DFT results

Formula; Space group; Case; Theory; Remark; Equilibrium activation energy Q for diffusion via Ir vacancies in the Ir-rich limit, measured from its lowest-energy site [eV]; Q (V_Ir mechanism, equilibrium, O-rich, from the most stable site) [eV]
IrO2; P42/mnm; dissolved Ca, rich limits set by the pure elements or spontaneous vacancies, ignoring other compounds; RPBE on r2SCAN geometries; "the same calculation in r2SCAN missed its lab check; this route is in doubt"; 6.35; 4.53